Relaxed structures from a DFT study of Cr on Fe's site in Fe (Im-3m)

They can include metastable forms and reference structures, such as a clean host or a free molecule. Learned potentials proposed many of the starting structures, and made any amorphous part.

A periodic cell (CrFe127, net moment 282.4 μB), relaxed in RPBE:
128
Lattice="0 11.4422 0 11.4422 0 0 0 0 -11.4422" pbc="T T T"
Fe 5.721 5.721 -11.441
Fe 1.432 1.432 -10.014
Fe 4.288 1.429 -10.011
Fe 7.154 1.429 -10.011
Fe 10.01 1.432 -10.014
Fe 1.429 4.288 -10.011
Fe 4.293 4.293 -10.013
Fe 7.15 4.293 -10.013
Fe 10.013 4.288 -10.011
Fe 4.293 7.15 -10.013
Fe 7.15 7.15 -10.013
Fe 1.429 7.154 -10.011
Fe 10.013 7.154 -10.011
Fe 1.432 10.01 -10.014
Fe 4.288 10.013 -10.011
Fe 7.154 10.013 -10.011
Fe 10.01 10.01 -10.014
Cr 0 0 -8.582
Fe 2.862 0 -8.582
Fe 5.721 0 -8.582
Fe 8.58 0 -8.582
Fe 0 2.862 -8.582
Fe 2.861 2.861 -8.582
Fe 5.721 2.861 -8.582
Fe 8.581 2.861 -8.582
Fe 0 5.721 -8.582
Fe 2.861 5.721 -8.582
Fe 5.721 5.721 -8.582
Fe 8.581 5.721 -8.582
Fe 0 8.58 -8.582
Fe 2.861 8.581 -8.582
Fe 5.721 8.581 -8.582
Fe 8.581 8.581 -8.582
Fe 4.288 1.429 -7.152
Fe 7.154 1.429 -7.152
Fe 1.429 4.288 -7.152
Fe 4.293 4.293 -7.151
Fe 7.15 4.293 -7.151
Fe 10.013 4.288 -7.152
Fe 4.293 7.15 -7.151
Fe 7.15 7.15 -7.151
Fe 1.429 7.154 -7.152
Fe 10.013 7.154 -7.152
Fe 4.288 10.013 -7.152
Fe 7.154 10.013 -7.152
Fe 1.432 1.432 -7.15
Fe 10.01 1.432 -7.15
Fe 1.432 10.01 -7.15
Fe 10.01 10.01 -7.15
Fe 0 0 -5.72
Fe 2.861 0 -5.721
Fe 5.721 0 -5.721
Fe 8.581 0 -5.721
Fe 0 2.861 -5.721
Fe 2.866 2.866 -5.716
Fe 5.721 2.862 -5.72
Fe 8.577 2.866 -5.716
Fe 0 5.721 -5.721
Fe 2.862 5.721 -5.72
Fe 5.721 5.721 -5.722
Fe 8.58 5.721 -5.72
Fe 0 8.581 -5.721
Fe 2.866 8.577 -5.716
Fe 5.721 8.58 -5.72
Fe 8.577 8.577 -5.716
Fe 1.429 1.429 -4.293
Fe 4.293 1.431 -4.289
Fe 7.15 1.431 -4.289
Fe 10.013 1.429 -4.293
Fe 1.431 4.293 -4.289
Fe 4.296 4.296 -4.286
Fe 7.146 4.296 -4.286
Fe 10.011 4.293 -4.289
Fe 1.431 7.15 -4.289
Fe 4.296 7.146 -4.286
Fe 7.146 7.146 -4.286
Fe 10.011 7.15 -4.289
Fe 1.429 10.013 -4.293
Fe 4.293 10.011 -4.289
Fe 7.15 10.011 -4.289
Fe 10.013 10.013 -4.293
Fe 0 0 -2.861
Fe 2.861 0 -2.861
Fe 5.721 0 -2.861
Fe 8.581 0 -2.861
Fe 0 2.861 -2.861
Fe 2.862 2.862 -2.861
Fe 5.721 2.859 -2.861
Fe 8.58 2.862 -2.861
Fe 0 5.721 -2.861
Fe 2.859 5.721 -2.861
Fe 5.721 5.721 -2.861
Fe 8.583 5.721 -2.861
Fe 0 8.581 -2.861
Fe 2.862 8.58 -2.861
Fe 5.721 8.583 -2.861
Fe 8.58 8.58 -2.861
Fe 1.429 1.429 -1.428
Fe 4.293 1.431 -1.432
Fe 7.15 1.431 -1.432
Fe 10.013 1.429 -1.428
Fe 1.431 4.293 -1.432
Fe 4.296 4.296 -1.436
Fe 7.146 4.296 -1.436
Fe 10.011 4.293 -1.432
Fe 1.431 7.15 -1.432
Fe 4.296 7.146 -1.436
Fe 7.146 7.146 -1.436
Fe 10.011 7.15 -1.432
Fe 1.429 10.013 -1.428
Fe 4.293 10.011 -1.432
Fe 7.15 10.011 -1.432
Fe 10.013 10.013 -1.428
Fe 0 0 -0.001
Fe 2.861 0 -0.001
Fe 5.721 0 0
Fe 8.581 0 -0.001
Fe 0 2.861 -0.001
Fe 2.866 2.866 -0.005
Fe 5.721 2.862 -0.001
Fe 8.577 2.866 -0.005
Fe 0 5.721 0
Fe 2.862 5.721 -0.001
Fe 8.58 5.721 -0.001
Fe 0 8.581 -0.001
Fe 2.866 8.577 -0.005
Fe 5.721 8.58 -0.001
Fe 8.577 8.577 -0.005

A periodic cell (CrFe127, net moment 265.5 μB), relaxed in PBEsol:
128
Lattice="0 11.1466 0 11.1466 0 0 0 0 -11.1466" pbc="T T T"
Fe 5.573 5.573 -11.145
Fe 1.392 1.392 -9.751
Fe 4.177 1.393 -9.753
Fe 6.969 1.393 -9.753
Fe 9.755 1.392 -9.751
Fe 1.393 4.177 -9.753
Fe 4.181 4.181 -9.754
Fe 6.965 4.181 -9.754
Fe 9.754 4.177 -9.753
Fe 1.393 6.969 -9.753
Fe 4.181 6.965 -9.754
Fe 6.965 6.965 -9.754
Fe 9.754 6.969 -9.753
Fe 1.392 9.755 -9.751
Fe 4.177 9.754 -9.753
Fe 6.969 9.754 -9.753
Fe 9.755 9.755 -9.751
Cr 0 0 -8.36
Fe 2.787 0 -8.36
Fe 5.573 0 -8.36
Fe 8.36 0 -8.36
Fe 0 2.787 -8.36
Fe 2.787 2.787 -8.36
Fe 5.573 2.787 -8.36
Fe 8.359 2.787 -8.36
Fe 0 5.573 -8.36
Fe 2.787 5.573 -8.36
Fe 5.573 5.573 -8.36
Fe 8.36 5.573 -8.36
Fe 0 8.36 -8.36
Fe 2.787 8.359 -8.36
Fe 5.573 8.36 -8.36
Fe 8.359 8.359 -8.36
Fe 1.392 1.392 -6.968
Fe 4.177 1.393 -6.967
Fe 6.969 1.393 -6.967
Fe 9.755 1.392 -6.968
Fe 1.393 4.177 -6.967
Fe 4.181 4.181 -6.966
Fe 6.965 4.181 -6.966
Fe 9.754 4.177 -6.967
Fe 1.393 6.969 -6.967
Fe 4.181 6.965 -6.966
Fe 6.965 6.965 -6.966
Fe 9.754 6.969 -6.967
Fe 1.392 9.755 -6.968
Fe 4.177 9.754 -6.967
Fe 6.969 9.754 -6.967
Fe 9.755 9.755 -6.968
Fe 0 0 -5.573
Fe 2.787 0 -5.573
Fe 5.573 0 -5.573
Fe 8.359 0 -5.573
Fe 0 2.787 -5.573
Fe 2.791 2.791 -5.569
Fe 5.573 2.787 -5.573
Fe 8.356 2.791 -5.569
Fe 0 5.573 -5.573
Fe 2.787 5.573 -5.573
Fe 5.573 5.573 -5.575
Fe 8.359 5.573 -5.573
Fe 0 8.359 -5.573
Fe 2.791 8.356 -5.569
Fe 5.573 8.359 -5.573
Fe 8.356 8.356 -5.569
Fe 1.393 1.393 -4.183
Fe 4.181 1.394 -4.179
Fe 6.965 1.394 -4.179
Fe 9.754 1.393 -4.183
Fe 1.394 4.181 -4.179
Fe 4.185 4.185 -4.175
Fe 6.962 4.185 -4.175
Fe 9.752 4.181 -4.179
Fe 1.394 6.965 -4.179
Fe 4.185 6.962 -4.175
Fe 6.962 6.962 -4.175
Fe 9.752 6.965 -4.179
Fe 1.393 9.754 -4.183
Fe 4.181 9.752 -4.179
Fe 6.965 9.752 -4.179
Fe 9.754 9.754 -4.183
Fe 0 0 -2.787
Fe 2.787 0 -2.787
Fe 5.573 0 -2.787
Fe 8.36 0 -2.787
Fe 0 2.787 -2.787
Fe 2.787 2.787 -2.787
Fe 5.573 2.785 -2.787
Fe 8.359 2.787 -2.787
Fe 0 5.573 -2.787
Fe 2.785 5.573 -2.787
Fe 5.573 5.573 -2.787
Fe 8.361 5.573 -2.787
Fe 0 8.36 -2.787
Fe 2.787 8.359 -2.787
Fe 5.573 8.361 -2.787
Fe 8.359 8.359 -2.787
Fe 1.393 1.393 -1.391
Fe 4.181 1.394 -1.395
Fe 6.965 1.394 -1.395
Fe 9.754 1.393 -1.391
Fe 1.394 4.181 -1.395
Fe 4.185 4.185 -1.398
Fe 6.962 4.185 -1.398
Fe 9.752 4.181 -1.395
Fe 1.394 6.965 -1.395
Fe 4.185 6.962 -1.398
Fe 6.962 6.962 -1.398
Fe 9.752 6.965 -1.395
Fe 1.393 9.754 -1.391
Fe 4.181 9.752 -1.395
Fe 6.965 9.752 -1.395
Fe 9.754 9.754 -1.391
Fe 0 0 0
Fe 2.787 0 -0.001
Fe 5.573 0 0
Fe 8.359 0 -0.001
Fe 0 2.787 -0.001
Fe 2.791 2.791 -0.004
Fe 5.573 2.787 -0.001
Fe 8.356 2.791 -0.004
Fe 0 5.573 0
Fe 2.787 5.573 -0.001
Fe 8.359 5.573 -0.001
Fe 0 8.359 -0.001
Fe 2.791 8.356 -0.004
Fe 5.573 8.359 -0.001
Fe 8.356 8.356 -0.004
